r²SCAN predicts that P-site Se in the core of the 90° P-core Shockley partial in InP (F4̄3m, No. 216) (Burgers vector 1/6⟨112⟩, line along ⟨110⟩, glide plane (111), core structure: glide set, with the double-period reconstruction, one defect per 16.7 Å of line) has a nearest-neighbour distance of Se in the bulk, charge state +1 of 2.73 Å and a q_Löwdin(Se), bulk, defect charge +1 of -0.18 e.